Relaxed structures from a DFT study of a Si vacancy near the interface of SiO2 on Si0.75Ge0.25(110) strained to Si

They can include metastable forms and reference structures, such as a clean host or a free molecule. Learned potentials proposed many of the starting structures, and made any amorphous part.

A periodic cell (Ge48H12O146Si255, charge +2), relaxed in HSE06:
461
Lattice="10.8886 11.5491 0 -10.8886 11.5491 0 -0.1192 0.8476 31.2664" pbc="T T T"
Si 1.51 15.647 0.548
Si 1.515 4.093 0.554
Si -2.923 6.085 0.636
Si -9.39 11.869 0.639
Si 1.5 11.877 0.636
Si -2.932 17.634 0.639
Si 2.86 6.041 0.694
Si 1.472 7.908 0.664
Si -8.16 9.881 0.721
Si 2.73 9.889 0.726
Si -2.959 13.719 0.651
Si 7.935 13.72 0.651
Si 2.863 17.59 0.678
Si 1.466 19.451 0.658
Si -4.18 8.039 0.848
Si 6.701 8.041 0.85
Si -2.825 9.942 0.807
Si 8.06 9.943 0.808
Si -7.986 13.749 0.789
Si 2.903 13.758 0.786
Si -4.211 15.689 0.848
Si 6.686 15.691 0.85
Si -4.262 11.774 0.864
Si 6.628 11.777 0.867
Si -0.002 0.303 2.515
Si -1.39 2.206 2.469
Si 0.016 4.127 2.458
Si -1.395 6.027 2.471
Si -0.001 11.86 2.513
Si -1.394 13.759 2.467
Si 0.015 15.676 2.456
Si -1.399 17.577 2.467
Ge 0.012 7.955 2.575
Si -1.349 9.931 2.619
Ge 0.011 19.503 2.573
Si -1.353 21.475 2.617
Si 4.025 6.05 2.737
Si -6.901 9.905 2.707
Si 3.985 9.917 2.713
Si 4.025 17.599 2.716
Ge -5.495 7.996 2.803
Ge 5.383 8.002 2.806
Si -5.541 11.793 2.797
Si 5.348 11.807 2.799
Si -6.841 13.725 2.802
Si 4.048 13.735 2.799
Ge -5.492 15.674 2.823
Ge 5.405 15.679 2.823
Si 1.282 4.16 4.492
Si -2.688 6.046 4.494
Si -9.669 11.808 4.55
Si -2.732 13.744 4.467
Si 8.166 13.755 4.47
Si 1.278 15.716 4.486
Si -2.689 17.597 4.495
Si 2.648 6.052 4.625
Si 1.295 7.953 4.618
Ge -8.249 9.901 4.644
Ge -2.694 9.898 4.605
Ge 2.63 9.918 4.648
Ge 8.181 9.908 4.6
Si -4.098 11.837 4.624
Si 1.218 11.836 4.551
Si 6.79 11.845 4.626
Ge -8.292 13.74 4.648
Ge 2.605 13.756 4.648
Si 2.664 17.599 4.604
Si 1.294 19.493 4.612
Si -4.063 7.947 4.679
Si 6.824 7.947 4.672
Si -4.028 15.682 4.659
Si 6.859 15.684 4.671
Si -0.056 0.228 6.519
Ge -1.423 2.162 6.494
Ge -0.026 4.169 6.488
Si 4.108 6.044 6.521
Si -1.405 6.096 6.476
Si -0.056 11.807 6.522
Ge -1.448 13.741 6.49
Si -5.426 15.682 6.542
Ge -0.02 15.703 6.495
Si -1.388 17.642 6.456
Si 4.077 17.594 6.5
Si -5.458 7.971 6.571
Si -0.022 7.967 6.554
Si 5.427 7.987 6.566
Si -6.809 9.896 6.564
Si -1.372 9.893 6.596
Si 4.077 9.911 6.562
Si -5.433 11.802 6.557
Si 5.455 11.814 6.558
Ge -6.82 13.747 6.582
Ge 4.071 13.762 6.589
Si 5.466 15.698 6.557
Si -0.026 19.53 6.552
Si -1.401 21.418 6.589
Ge 2.655 6.034 8.435
Ge -2.782 6.065 8.425
Ge -2.751 17.619 8.418
Si 1.319 4.065 8.514
Si -4.153 8.014 8.526
Si 1.338 8.026 8.514
Si 6.706 7.963 8.532
Si -8.149 9.867 8.5
Si -2.752 9.901 8.498
Si 2.736 9.894 8.495
Si 8.117 9.884 8.516
Ge -9.558 11.793 8.471
Si -4.107 11.826 8.485
Ge 1.332 11.834 8.474
Si 6.781 11.806 8.485
Si -8.194 13.744 8.519
Si 8.114 13.737 8.47
Si -2.795 13.757 8.491
Si 2.702 13.775 8.531
Si 6.762 15.649 8.494
Si -4.152 15.706 8.486
Si 1.334 15.66 8.48
Ge 2.719 17.601 8.471
Si 1.337 19.544 8.475
Si -1.418 2.171 10.39
Si -0.042 4.078 10.414
Ge -1.359 6.065 10.393
Si -0.005 8.028 10.434
Si -1.391 9.916 10.412
Ge -5.477 11.835 10.443
Si -0.046 11.828 10.436
Ge 5.411 11.795 10.443
Si -1.41 13.753 10.389
Si -0.008 15.637 10.408
Ge -1.339 17.614 10.396
Si 4.074 17.639 10.428
Si 0.024 19.57 10.429
Si -1.385 21.435 10.407
Si -0.046 23.362 10.435
Si -5.464 7.998 10.48
Si 5.41 7.967 10.508
Si 3.998 9.829 10.476
Si -6.864 9.877 10.47
Si 4 13.737 10.466
Si -6.922 13.777 10.466
Ge -5.513 15.714 10.471
Ge 5.41 15.667 10.459
Ge 2.767 6.06 12.235
Si 1.355 4.099 12.295
Si 8.125 13.742 12.314
Si -2.782 13.755 12.293
Si 1.32 15.654 12.348
Ge -2.762 6.056 12.378
Si -4.153 7.998 12.434
Si 1.347 8.019 12.351
Si -8.18 9.898 12.418
Ge -2.733 9.904 12.384
Si 2.699 9.92 12.427
Ge 8.146 9.9 12.367
Si -9.557 11.786 12.351
Si -4.123 11.846 12.404
Si 1.33 11.822 12.353
Si 6.764 11.831 12.405
Si -8.222 13.716 12.402
Si 2.676 13.74 12.394
Si 6.775 15.642 12.409
Si -4.131 15.691 12.425
Ge -2.731 17.609 12.39
Ge 2.679 17.617 12.351
Si 1.309 19.57 12.404
Si 6.724 7.958 12.454
Ge -1.343 2.229 14.218
Ge -1.388 13.79 14.238
Si 0.044 4.185 14.271
Si -1.352 6.069 14.288
Ge 4.131 6.067 14.279
Si 0.005 7.961 14.326
Si -5.472 11.821 14.324
Ge 0.005 11.796 14.337
Si 5.416 11.833 14.325
Si -6.834 13.713 14.299
Si 4.053 13.726 14.299
Si -5.466 15.611 14.339
Si 5.423 15.624 14.326
Si 0.014 15.706 14.292
Si -1.346 17.618 14.317
Ge 4.1 17.618 14.331
Ge 0.007 23.323 14.336
Si -5.462 8.036 14.395
Si 5.426 8.049 14.41
Si -6.859 9.918 14.387
Si -1.383 9.86 14.351
Si 4.028 9.931 14.391
Si -0.019 19.533 14.353
Si -1.417 21.397 14.371
Si 1.472 4.1 16.136
Si 2.726 6.041 16.218
Ge -2.803 6.061 16.182
Si -2.793 9.898 16.243
Si -4.118 11.818 16.239
Si 6.772 11.839 16.238
Ge 8.225 13.76 16.247
Si 6.75 15.643 16.249
Si 1.458 15.651 16.15
Ge -2.808 17.61 16.195
Ge 1.309 7.978 16.349
Si 8.076 9.912 16.258
Si -9.537 11.842 16.324
Si 1.349 11.865 16.326
Si -8.111 13.712 16.25
Ge -2.687 13.743 16.267
Si 2.781 13.725 16.256
Si -4.14 15.642 16.262
Si 2.728 17.587 16.266
Si -4.193 8.021 16.386
Si 6.694 8.022 16.401
Si -8.178 9.923 16.372
Si 2.702 9.937 16.367
Ge 1.303 19.523 16.369
Si -1.361 5.942 18.037
Si 0.2 4.201 18.057
Si 0.193 15.75 18.07
Si -1.369 17.491 18.055
Si -1.205 2.331 18.164
Si 4.046 5.99 18.168
Si -0.222 7.977 18.239
Si -1.471 9.976 18.161
Si -5.423 11.789 18.197
Si 5.465 11.807 18.197
Si -6.764 13.721 18.193
Si 4.127 13.736 18.199
Si -1.218 13.884 18.178
Si -5.444 15.654 18.221
Si 5.459 15.659 18.221
Si 4.044 17.533 18.2
Si -1.478 21.525 18.169
Si -0.032 11.82 18.255
Si -0.232 19.527 18.254
Si -0.029 23.363 18.252
Si -5.6 7.945 18.37
Si 5.278 7.954 18.37
Si -6.884 9.977 18.374
Si 4.002 9.991 18.368
O -2.281 5.502 19.331
O -2.296 17.052 19.345
H -7.688 13.706 19.364
H 3.206 13.725 19.372
O -2.261 14.308 19.377
O 8.644 14.308 19.363
O 1.047 4.334 19.474
O 3.085 5.977 19.495
O -2.356 10.118 19.543
O -4.445 11.73 19.514
O 6.439 11.734 19.516
O 1.052 15.893 19.479
O 8.529 10.123 19.552
O -10.024 11.588 19.608
O 0.862 11.595 19.612
O -4.502 15.655 19.574
O 6.404 15.653 19.573
O 3.12 17.513 19.554
O -7.754 10.294 19.744
O 3.136 10.309 19.74
O -4.798 7.68 19.797
O 6.075 7.683 19.799
Si -2.909 4.129 19.923
Si -2.927 15.679 19.932
Si 1.922 5.337 20.407
Si 1.923 16.884 20.428
Si 0.3 7.929 20.519
Si -3.457 10.867 20.456
Si 7.425 10.872 20.46
Si 0.292 19.479 20.533
Si -9.107 10.662 20.574
Si 1.781 10.667 20.573
O 1.033 6.554 20.981
O 1.102 9.26 20.968
O 1.032 18.106 20.99
O 1.095 20.81 20.977
H -1.021 7.964 21.17
H -1.023 19.513 21.194
Si -4.772 8.196 21.328
Si 6.107 8.201 21.33
O -4.233 9.719 21.283
O 6.647 9.723 21.284
O -2.593 4.133 21.477
O -2.804 11.901 21.504
O 8.077 11.906 21.508
O -2.623 15.685 21.488
O 2.535 4.527 21.644
O 2.503 16.062 21.672
O -8.93 11.475 21.942
O 1.957 11.473 21.946
O -6.247 8.227 22.003
O 4.631 8.232 22.005
O -3.886 7.226 22.29
O -3.897 18.779 22.292
O -7.809 13.663 22.564
O 3.088 13.654 22.58
O -5.928 15.518 22.567
O 4.951 15.522 22.569
Si -7.524 15.242 22.725
Si 3.358 15.236 22.739
Si -2.158 4.605 22.938
Si -2.168 16.152 22.946
O -1.698 6.164 23.006
Si -3.181 12.38 23.004
Si 7.704 12.386 23.008
O -4.27 13.561 23.011
O 6.616 13.569 23.013
O -1.711 17.712 23.011
Si -8.808 12.539 23.152
Si 2.08 12.534 23.159
O -0.931 15.264 23.447
O -0.927 3.717 23.455
Si -2.778 7.277 23.489
Si -2.788 18.828 23.493
O 0.706 1.693 23.636
Si -6.43 8.347 23.61
Si 4.45 8.349 23.612
O 0.707 13.244 23.637
Si -4.802 14.959 23.601
Si 6.086 14.97 23.598
O -2.458 8.867 23.662
O -2.468 20.419 23.665
O -3.524 4.391 23.799
O -3.864 11.157 23.77
O 7.021 11.163 23.774
O -1.847 12.816 23.772
O 9.038 12.82 23.775
O -3.525 15.929 23.818
O -7.656 9.307 23.976
O 3.218 9.3 23.981
Si -0.678 2.291 24.181
O 4.109 6.881 24.217
O -5.047 8.914 24.245
O 5.83 8.923 24.246
Si -0.68 13.84 24.178
O 4.108 18.431 24.216
O 2.943 4.061 24.253
O 2.942 15.604 24.267
Si -3.646 9.713 24.41
Si 7.233 9.718 24.413
O -8.195 11.794 24.454
O 2.684 11.786 24.464
O 0.801 10.074 24.843
H 0.399 20.767 24.835
O 0.811 21.63 24.828
H 0.386 9.212 24.851
O -3.043 6.851 25.05
Si -8.482 10.283 24.968
Si 2.396 10.276 24.977
O -5.55 14.817 25.038
O 5.349 14.833 25.041
O -3.052 18.403 25.054
Si -6.993 15.354 25.547
Si 3.903 15.358 25.556
Si 3.608 18.257 25.75
O -0.768 2.539 25.787
Si 3.61 6.704 25.751
O -0.773 14.092 25.783
O 2.009 6.96 25.869
O 2.006 18.512 25.865
O -3.284 9.938 25.966
O 7.592 9.941 25.969
O -0.59 7.154 26.143
O -0.595 18.705 26.142
O -1.816 4.886 26.343
O 4.009 5.237 26.298
Si -2.07 6.479 26.291
O -1.821 16.438 26.344
O 4.008 16.793 26.304
Si -2.075 18.031 26.293
O -7.998 10.038 26.5
O 2.887 10.028 26.506
H -4.216 12.267 26.481
H 6.647 12.265 26.486
O -7.637 14.248 26.515
O 3.27 14.247 26.525
O -6.516 7.849 26.585
O 4.375 7.843 26.589
Si 0.813 7.045 26.948
Si 0.81 18.596 26.944
Si -1.416 3.447 26.959
Si -4.107 10.902 26.991
Si 6.77 10.902 26.998
Si -1.419 14.998 26.957
O -5.559 10.271 27.201
O 5.324 10.261 27.222
Si -6.803 9.279 27.282
Si 4.08 9.269 27.291
O -2.749 7.039 27.643
O -2.744 14.362 27.649
O 8.146 14.361 27.649
O -2.753 18.59 27.646
O -9.495 12.865 27.821
O 1.397 12.866 27.819
O 0.891 5.785 27.927
O 1.012 8.324 27.9
Si -8.226 13.847 27.949
O 0.89 17.337 27.923
O 1.01 19.877 27.894
Si 2.666 13.848 27.953
O -0.393 3.602 28.206
O -0.393 15.152 28.201
O -3.386 10.901 28.437
O 7.5 10.909 28.439
O -1 12.041 28.575
O 9.885 12.044 28.58
O 2.189 3.644 28.72
O -1.192 9.444 28.742
O 2.188 15.195 28.718
O -1.196 20.996 28.737
Si 0.807 4.472 28.831
O -7.022 8.89 28.844
O -7.123 13.065 28.842
Si 0.805 16.023 28.827
O 3.853 8.873 28.851
O 3.762 13.064 28.852
O -3.493 4.963 28.957
Si -3.455 6.56 29.003
Si -10.331 12.132 28.985
Si 0.56 12.133 28.982
Si -3.416 14.917 29.013
Si 7.474 14.917 29.012
O -3.494 16.513 28.959
Si -3.459 18.11 29.006
O -4.961 7.15 29.098
Si 0.37 9.197 29.075
Si -1.944 10.831 29.103
Si 8.942 10.832 29.103
O -4.936 14.406 29.113
O 5.953 14.406 29.111
O -4.967 18.695 29.104
Si 0.366 20.746 29.071
O 1.128 10.626 29.157
O 1.125 22.174 29.157
Si -6.12 7.995 29.85
Si 4.765 7.991 29.859
Si -6.078 13.63 29.929
Si 4.811 13.635 29.933
O -2.571 6.995 30.306
O -2.567 14.48 30.337
O 8.322 14.478 30.336
O -2.577 18.547 30.31
O 0.566 4.854 30.387
O -10.211 12.882 30.418
O 0.678 12.884 30.415
O 0.561 16.405 30.382
O 0.498 8.525 30.539
O 0.492 20.071 30.533
O 3.791 6.99 30.686
O -2.045 10.925 30.708
O 8.84 10.918 30.709
O 3.783 18.541 30.661
O -5.375 12.469 30.806
O 5.513 12.475 30.812
O -5.378 8.999 30.876
O 5.508 9.005 30.874
H -7.324 10.751 30.859
H 3.571 10.755 30.867
O -6.89 14.604 30.935
O 4.001 14.615 30.934
H -5.314 16.577 31.008
H 5.585 16.582 31.008

A periodic cell (Ge48H12O146Si255, charge +1, net moment 1 μB), relaxed in HSE06:
461
Lattice="10.8886 11.5491 0 -10.8886 11.5491 0 -0.1192 0.8476 31.2664" pbc="T T T"
Si 1.519 4.095 0.57
Si -2.921 6.086 0.642
Si 1.499 11.877 0.647
Si 1.509 15.648 0.553
Si -2.932 17.639 0.645
Si 2.86 6.043 0.74
Si 1.473 7.907 0.682
Si -8.16 9.882 0.73
Si 2.73 9.889 0.741
Si -9.389 11.871 0.652
Si -2.958 13.721 0.662
Si 7.939 13.723 0.661
Si 2.863 17.592 0.682
Si 1.465 19.453 0.664
Si -2.823 9.943 0.817
Si 8.06 9.945 0.818
Si -7.982 13.75 0.801
Si 2.902 13.759 0.794
Si -4.179 8.04 0.853
Si 6.699 8.044 0.86
Si -4.261 11.776 0.868
Si 6.629 11.78 0.874
Si -4.21 15.694 0.857
Si 6.688 15.693 0.856
Si -0.004 0.305 2.523
Si -1.387 2.211 2.48
Si 0.023 4.132 2.476
Si -1.394 6.028 2.477
Si -0.002 11.859 2.524
Si -1.396 13.76 2.478
Si 0.013 15.678 2.461
Si -1.401 17.579 2.475
Ge 0.017 7.951 2.595
Si -1.347 9.928 2.629
Ge 0.009 19.505 2.579
Si -1.358 21.476 2.629
Si -6.898 9.907 2.713
Si 3.985 9.914 2.727
Si 4.028 17.599 2.718
Si 4.014 6.05 2.801
Ge -5.493 7.997 2.807
Ge 5.382 7.997 2.818
Si -5.538 11.796 2.802
Si 5.347 11.804 2.804
Si -6.833 13.731 2.81
Si 4.05 13.735 2.804
Ge -5.489 15.682 2.833
Ge 5.407 15.679 2.828
Si 1.286 4.172 4.516
Si -2.685 6.047 4.502
Si -2.737 13.75 4.48
Si 8.165 13.751 4.48
Si 1.281 15.716 4.488
Si -2.691 17.601 4.504
Si 1.3 7.944 4.642
Ge -8.248 9.906 4.647
Ge -2.689 9.899 4.618
Ge 8.175 9.902 4.614
Si -9.658 11.82 4.552
Si -4.095 11.836 4.63
Si 1.226 11.829 4.557
Si 6.788 11.844 4.632
Si 2.665 17.601 4.604
Si 1.297 19.496 4.614
Si 2.667 6.051 4.726
Si -4.06 7.947 4.683
Si 6.81 7.942 4.694
Ge 2.634 9.909 4.664
Ge -8.285 13.752 4.654
Ge 2.606 13.754 4.653
Si -4.035 15.691 4.676
Si 6.861 15.684 4.675
Si -0.047 0.241 6.513
Ge -1.42 2.171 6.498
Ge -0.021 4.167 6.512
Si -1.398 6.095 6.479
Si -0.045 11.797 6.528
Ge -1.432 13.733 6.488
Ge -0.017 15.706 6.497
Si -1.384 17.645 6.462
Si 4.079 17.594 6.501
Si -5.458 7.973 6.572
Si -0.006 7.958 6.585
Si 5.426 7.973 6.607
Si -6.807 9.899 6.567
Si -1.36 9.881 6.605
Si 4.078 9.9 6.58
Si -5.437 11.809 6.558
Si 5.452 11.806 6.564
Ge -6.819 13.756 6.595
Ge 4.074 13.758 6.593
Si -5.44 15.701 6.562
Si 5.465 15.697 6.559
Si -0.024 19.535 6.552
Si -1.383 21.435 6.586
Si 4.072 6.049 6.691
Ge -2.78 6.066 8.425
Ge -2.749 17.644 8.421
Si 1.317 4.099 8.526
Si -4.152 8.014 8.526
Si 1.358 7.987 8.536
Si 6.737 8.012 8.548
Si -8.152 9.873 8.499
Si -2.754 9.904 8.495
Si 2.743 9.87 8.518
Si 8.143 9.902 8.505
Ge -9.555 11.803 8.47
Si -4.106 11.828 8.481
Ge 1.347 11.817 8.478
Si 6.782 11.809 8.488
Si -2.775 13.747 8.487
Si 8.106 13.735 8.465
Si -8.212 13.762 8.518
Si 2.705 13.769 8.535
Si -4.116 15.703 8.466
Si 1.34 15.657 8.479
Si 6.764 15.652 8.494
Ge 2.719 17.602 8.47
Si 1.339 19.546 8.474
Ge 2.736 6.012 8.795
Si -1.436 2.162 10.388
Si -0.064 4.053 10.409
Ge -1.355 6.062 10.392
Si -0.018 8.041 10.426
Si -1.4 9.923 10.409
Ge -5.474 11.824 10.441
Si -0.039 11.823 10.434
Ge 5.405 11.797 10.443
Si -1.396 13.75 10.387
Si -0.002 15.64 10.405
Ge -1.331 17.616 10.394
Si 4.076 17.641 10.426
Si 0.025 19.576 10.428
Si -1.375 21.448 10.408
Si -0.043 23.367 10.434
Si 5.428 7.933 10.495
Si -5.463 7.998 10.478
Si 4.047 9.821 10.472
Si -6.866 9.872 10.468
Si 4.011 13.742 10.465
Si -6.936 13.752 10.463
Ge -5.426 15.585 10.456
Ge 5.41 15.673 10.457
Ge 2.746 6.03 11.972
Si 1.326 4.103 12.289
Si 1.347 7.999 12.327
Si 1.345 11.805 12.346
Si 8.118 13.74 12.316
Si -2.768 13.75 12.29
Si 1.325 15.65 12.345
Ge 2.679 17.617 12.349
Ge -2.762 6.057 12.374
Si -4.152 7.999 12.432
Si 6.75 8.007 12.422
Si -8.183 9.9 12.416
Ge -2.736 9.908 12.382
Si 2.711 9.897 12.401
Ge 8.172 9.914 12.379
Si -9.556 11.792 12.351
Si -4.123 11.849 12.403
Si 6.768 11.833 12.401
Si -8.235 13.726 12.401
Si 2.679 13.734 12.388
Si 6.776 15.645 12.407
Si -4.104 15.696 12.431
Ge -2.731 17.635 12.382
Si 1.31 19.571 12.402
Ge 4.098 6.074 14.118
Ge -1.348 2.229 14.218
Ge -1.376 13.784 14.234
Si 0.035 4.178 14.266
Si -1.353 6.068 14.284
Si 0.011 7.955 14.301
Si -1.377 9.852 14.343
Si -5.475 11.826 14.319
Ge 0.013 11.787 14.327
Si 5.413 11.825 14.315
Si -6.835 13.718 14.287
Si 4.055 13.721 14.293
Si -5.483 15.627 14.308
Si 5.421 15.621 14.32
Si 0.016 15.709 14.286
Si -1.344 17.621 14.308
Ge 4.101 17.617 14.328
Ge 0.016 23.332 14.342
Si -5.462 8.037 14.392
Si 5.424 8.036 14.36
Si -6.858 9.919 14.382
Si 4.028 9.921 14.372
Si -0.018 19.538 14.35
Si -1.403 21.413 14.374
Si 1.476 4.11 16.123
Si 2.748 6.045 16.124
Si 1.461 15.65 16.143
Ge -2.806 6.059 16.176
Si -2.79 9.896 16.235
Si 8.066 9.904 16.245
Si -4.117 11.816 16.231
Si 6.762 11.831 16.233
Si -8.105 13.722 16.244
Si 2.782 13.722 16.249
Ge 8.215 13.75 16.24
Si 6.749 15.64 16.242
Si -4.149 15.652 16.233
Ge -2.809 17.613 16.185
Ge 1.315 7.969 16.323
Si -9.526 11.852 16.322
Si 1.352 11.86 16.319
Ge -2.695 13.748 16.251
Si 2.73 17.587 16.263
Si -4.194 8.021 16.383
Si 6.675 8.013 16.372
Si -8.175 9.927 16.368
Si 2.704 9.931 16.351
Ge 1.308 19.525 16.363
Si 0.198 4.199 18.042
Si -1.361 5.94 18.028
Si -1.369 17.493 18.043
Si -1.208 2.329 18.147
Si 4.041 5.99 18.105
Si 0.19 15.75 18.058
Si -0.213 7.972 18.218
Si -1.466 9.972 18.151
Si -5.419 11.79 18.191
Si -0.034 11.822 18.245
Si 5.458 11.8 18.191
Si -6.755 13.727 18.182
Si 4.126 13.733 18.193
Si -1.226 13.887 18.164
Si -5.442 15.661 18.195
Si 5.461 15.656 18.214
Si 4.045 17.53 18.197
Si -0.232 19.53 18.243
Si -1.486 21.523 18.156
Si -0.032 23.361 18.239
Si -5.602 7.945 18.366
Si 5.27 7.95 18.353
Si -6.883 9.98 18.37
Si 3.993 9.987 18.358
O -2.274 5.502 19.331
O -2.282 17.058 19.346
O 3.05 5.961 19.413
H -7.675 13.717 19.356
H 3.207 13.725 19.368
O -2.262 14.314 19.37
O 8.655 14.308 19.36
O 1.019 4.318 19.479
O -2.35 10.111 19.538
O 8.532 10.126 19.549
O -4.439 11.727 19.51
O 6.432 11.728 19.514
O 1.047 15.89 19.471
O -10.037 11.58 19.604
O 0.854 11.604 19.61
O 6.409 15.649 19.566
O -4.5 15.675 19.55
O 3.122 17.504 19.553
O -7.756 10.301 19.739
O 3.124 10.304 19.731
O -4.8 7.676 19.796
O 6.058 7.676 19.791
Si -2.904 4.128 19.915
Si -2.928 15.687 19.92
Si 1.92 5.333 20.372
Si -3.451 10.861 20.447
Si 1.919 16.879 20.419
Si 0.303 7.925 20.497
Si 7.422 10.868 20.453
Si 0.29 19.476 20.522
Si -9.113 10.659 20.566
Si 1.771 10.668 20.564
O 1.053 6.558 20.963
O 1.084 9.264 20.959
O 1.029 18.101 20.981
O 1.099 20.803 20.972
H -1.018 7.941 21.149
H -1.022 19.512 21.191
Si -4.77 8.194 21.324
Si 6.1 8.196 21.32
O -4.226 9.715 21.279
O 6.648 9.715 21.277
O -2.597 4.129 21.473
O -2.798 11.893 21.501
O 8.07 11.902 21.507
O -2.641 15.688 21.481
O 2.562 4.538 21.608
O 2.493 16.054 21.667
O -8.941 11.472 21.937
O 1.951 11.467 21.944
O -6.243 8.23 22.004
O 4.626 8.232 22.002
O -3.887 7.223 22.29
O -3.905 18.776 22.289
O -7.825 13.667 22.544
O 3.084 13.648 22.582
O -5.925 15.507 22.553
O 4.944 15.518 22.565
Si -7.523 15.244 22.701
Si 3.35 15.232 22.734
Si -2.163 4.601 22.933
Si -2.177 16.148 22.937
O -1.699 6.159 23.003
Si -3.179 12.371 22.999
Si 7.697 12.383 23.006
O -4.27 13.551 23.004
O 6.61 13.566 23.014
O -1.72 17.707 23.009
Si -8.815 12.54 23.141
Si 2.075 12.526 23.157
O -0.938 15.258 23.434
O -0.935 3.713 23.456
Si -2.777 7.272 23.487
Si -2.797 18.825 23.49
O 0.699 1.689 23.636
Si -6.427 8.349 23.609
Si 4.445 8.347 23.609
O 0.703 13.24 23.638
Si -4.804 14.949 23.593
Si 6.079 14.969 23.594
O -2.454 8.862 23.66
O -2.476 20.416 23.664
O -3.53 4.391 23.794
O -3.863 11.15 23.767
O 7.013 11.161 23.773
O -1.85 12.81 23.773
O 9.031 12.817 23.777
O -3.528 15.918 23.818
O -7.649 9.314 23.977
O 3.212 9.296 23.982
Si -0.685 2.287 24.183
O 2.941 4.062 24.23
O 4.104 6.879 24.215
O 5.823 8.922 24.248
Si -0.685 13.839 24.175
O 4.101 18.433 24.214
O -5.043 8.908 24.25
O 2.935 15.603 24.263
Si -3.642 9.707 24.409
Si 7.226 9.716 24.412
O -8.192 11.801 24.444
O 2.678 11.78 24.464
H 0.41 20.77 24.828
O 0.818 21.635 24.827
H 0.388 9.204 24.865
O 0.801 10.067 24.862
O -3.041 6.847 25.049
Si -8.475 10.293 24.966
Si 2.397 10.27 24.985
O -5.559 14.806 25.026
O 5.343 14.836 25.038
O -3.059 18.401 25.052
Si -7.003 15.347 25.53
Si 3.895 15.358 25.553
Si 3.605 6.698 25.748
Si 3.598 18.259 25.747
O -0.772 2.538 25.79
O -0.779 14.098 25.779
O 2.005 6.957 25.87
O 1.996 18.515 25.861
O -3.274 9.935 25.964
O 7.585 9.941 25.969
O -0.591 7.156 26.147
O -0.605 18.708 26.15
O -1.814 4.885 26.348
O 4.001 5.227 26.286
Si -2.071 6.478 26.294
O -1.828 16.44 26.348
O 3.996 16.793 26.299
Si -2.086 18.034 26.297
O -7.991 10.049 26.498
O 2.901 10.024 26.51
H -4.205 12.262 26.485
H 6.612 12.251 26.485
O -7.651 14.245 26.499
O 3.266 14.246 26.522
O -6.526 7.849 26.584
O 4.371 7.829 26.594
Si 0.804 18.6 26.946
Si -1.414 3.446 26.965
Si 0.812 7.046 26.953
Si -4.097 10.895 26.992
Si 6.763 10.893 27.005
Si -1.421 15.001 26.958
O -5.55 10.264 27.195
Si -6.801 9.282 27.281
Si 4.079 9.251 27.306
O 5.332 10.23 27.257
O -2.752 7.04 27.643
O -2.77 18.595 27.646
O -2.742 14.361 27.656
O 8.148 14.361 27.656
O -9.492 12.867 27.825
O 1.398 12.865 27.824
O 0.888 5.789 27.934
O 1.014 8.327 27.901
Si -8.223 13.85 27.943
O 0.888 17.341 27.925
O 1.009 19.882 27.893
Si 2.667 13.849 27.954
O -0.388 3.603 28.21
O -0.39 15.155 28.197
O -3.378 10.891 28.438
O 7.509 10.922 28.435
O -0.996 12.036 28.58
O 9.891 12.05 28.59
O 2.195 3.65 28.711
O 2.189 15.199 28.714
O -1.193 21.002 28.738
Si 0.812 4.474 28.838
O -7.017 8.895 28.843
O -1.185 9.44 28.756
O -7.113 13.073 28.83
Si 0.807 16.026 28.828
O 3.839 8.845 28.863
O 3.767 13.069 28.85
O -3.49 4.965 28.956
Si -3.456 6.562 29.007
Si -10.325 12.136 28.993
Si 0.564 12.131 28.989
Si -3.411 14.919 29.022
Si 7.475 14.919 29.019
O -3.482 16.515 28.961
Si -3.463 18.111 29.014
O -4.963 7.15 29.097
Si 0.379 9.194 29.086
Si -1.938 10.826 29.112
Si 8.945 10.838 29.11
O -4.933 14.415 29.12
O 5.953 14.411 29.115
O -4.977 18.681 29.119
Si 0.368 20.75 29.074
O 1.135 10.624 29.161
O 1.13 22.177 29.159
Si -6.12 7.997 29.853
Si 4.763 7.985 29.882
Si -6.076 13.635 29.931
Si 4.812 13.639 29.937
O -2.572 6.998 30.308
O -2.563 14.482 30.345
O 8.323 14.481 30.342
O -2.579 18.554 30.312
O 0.579 4.855 30.394
O -10.201 12.887 30.424
O 0.681 12.882 30.421
O 0.563 16.405 30.383
O 0.513 8.52 30.546
O 0.495 20.073 30.533
O 3.806 6.996 30.741
O -2.044 10.926 30.715
O 8.837 10.916 30.714
O 3.779 18.547 30.659
O -5.372 12.473 30.806
O 5.516 12.481 30.814
O -5.375 9 30.876
O 5.52 9.016 30.869
H -7.327 10.755 30.864
H 3.567 10.754 30.879
O -6.898 14.602 30.933
O 3.995 14.616 30.934
H -5.309 16.572 31.014
H 5.589 16.582 31.011
